Calculations on a 2D sheet of ordered W<sub>0.5</sub>Mo<sub>0.5</sub>SeTe (Pmn2<sub>1</sub>) (layer number N = 1) with r2SCAN+D3(BJ) yield a cleavage energy E<sub>cl</sub> of 0.4 J m⁻². With DFT (PBE), we obtain for CoMo<sub>2</sub>S<sub>4</sub>(100) surface (C2/m) (thickness t = 16.6 Å) (remark: doubtful: it includes the strain energy of another functional's geometry) a γ<sub>surf</sub> of 2.3 J m⁻². With SevenNet-0 (machine-learned potential), we obtain for the (110) surface of CsBrF (I4/mmm) (12.1 Å film) a γ<sub>surf</sub> of 0.1 J m⁻². Calculations on silicon dioxide (SiO<sub>2</sub>) (Pna2<sub>1</sub>) with SevenNet-l3i5 (machine-learned potential) yield a ΔH<sub>f</sub> of -2.8 eV per atom. As measured, SiO2 (alpha quartz, P3121) has a formation enthalpy of -910.94 kJ/mol. With DFT (PBEsol), we obtain for O<sub>i</sub><sup>0</sup> in Ru<sub>3</sub>Ta (Pm-3m) (calculated in a cell of 32 atoms) a greatest distance moved by any host atom of 0.178 angstrom. Calculations on a neutral H interstitial in AlGaN2 (P3m1) (36-atom cell) with DFT (r2SCAN) yield a max. atomic spin moment m<sub>s</sub> of 0.279 Bohr magnetons. With DFT (PBEsol), we obtain for Al<sub>Ru</sub><sup>0</sup> in Al<sub>2</sub>NiRu (P4/mmm) (calculated in a cell of 32 atoms) a DOS within ~0.4 eV of E<sub>F</sub> of 0.370 states/eV per atom. With DFT (r2SCAN), we obtain for the (110) surface of LiF (Fm-3m) (15.6 Å film) an electron affinity (EA) of 0.6 eV. As measured, LiF (Fm-3m) has an electron affinity of 1 eV (nanostructure, 15 nm nanocrystalline film on Si(001), not epitaxial, (e). With PET-MAD-S 1.6 (machine-learned potential), we obtain for Ag<sub>9</sub>AuBi<sub>2</sub> (Cmmm) a ΔH<sub>f</sub> of 0.1 eV per atom. Calculations on NOTa(100) surface (C2/m) (thickness t = 18.6 Å) with DFT (PBEsol) yield a γ<sub>surf</sub> of 1.1 J m⁻². With MACE-MPA-0 (machine-learned potential), we obtain for a 2D sheet of iron thiophosphate (FePS<sub>3</sub>) (C2/m) (layer number N = 1) (remark: doubtful: it includes the strain energy of another functional's geometry) a ΔH<sub>f</sub> of -0.2 eV per atom. Calculations on Al substituting for Si (site 2 of 2) in GeSi3O8 (Cmmm) (1 in 6) with mBJ yield a calculated maximum gap around the Fermi energy of 5.150 eV and a calculated electronic gap between occupied and empty levels of 0.000 eV. Calculations on C substituting for N (site 4 of 4) in GaAl3N4 (P3m1) (under +3% of biaxial strain in the (0001) plane, 6.25% C) with DFT (PBEsol) yield an a of 3.224 angstrom, a c-axis lattice parameter of 9.934 angstrom, a ⟨d⟩ from the doped site to its 4 NNs of 1.975 angstrom and a relative variation of the volume per atom of 0.216 %. With DFT (PBE), we obtain for B<sub>2</sub>O<sub>7</sub>SrTiY (R3) (remark: doubtful) a DOS within ~0.4 eV of E<sub>F</sub> of 0.236 states/eV per atom and a spin polarization near the Fermi level of 94.33 %. With DFT (LDA), we obtain for a sheet of WMoS3Se (Cm) (1 layer) (remark: doubtful) an ionisation energy of 6.1 eV. Calculations on HfO<sub>10</sub>SnW<sub>2</sub> (Cm) with DFT (PBE) yield a harmonic average of the effective mass of holes over crystal directions of 2.393 m_0. Calculations on calcium sulphate (CaSO<sub>4</sub>) (F-43m) with DFT (PBE) yield an a of 8.535 angstrom. With HSE06@PBE, we obtain for the (001) surface of LiAlO2 (P41212) (9.4 Å film) a calculated band gap of 5.5 eV. With DFT (LDA), we obtain for YB6 (Pm-3m) an a of 4.041 angstrom. In experiments on it, a = 4.1 Å (cubic). With DFT (PBEsol), we obtain for ordered In<sub>0.25</sub>Ga<sub>0.25</sub>Al<sub>0.5</sub>N (Pm) an a of 5.240 angstrom, a lattice parameter b of 3.220 angstrom, a c-axis lattice parameter of 5.607 angstrom and a lattice angle β of the conventional cell of 90.33 deg. With SevenNet-0 (machine-learned potential), we obtain for Al<sub>6</sub>Co<sub>2</sub>NiRu<sub>3</sub>(10-10) surface (P-3m1) (thickness t = 10.7 Å) a γ<sub>surf</sub> of 2.4 J m⁻². Calculations on the (10-10) surface of NbReSi (P-62m) (17.7 Å film) with DFT (PBE) yield a work function φ of 4.6 eV. Calculations on In<sub>4</sub>K(100) surface (I4/mmm) (thickness t = 7.4 Å) with r2SCAN+D3(BJ) yield a DOS within ~0.2 eV of E<sub>F</sub> of 0.575 states/eV per atom. Calculations on Cd<sub>2</sub>FN(11-20) surface (R-3m) (thickness t = 6.9 Å) with DFT (PBEsol) (remark: doubtful) yield a DOS within ~0.2 eV of E<sub>F</sub> of 0.192 states/eV per atom.